compound & space group & system & functional & remark & ideal shear strength (first peak of the true stress) [GPa] \\
\hline
TiO2 & I41/amd & anatase structure, in shear on (001) along [010], other stresses relaxed & RPBE & the same calculation in r2SCAN missed its lab check; in r2SCAN an instability sets in before the peak & 5.02 \\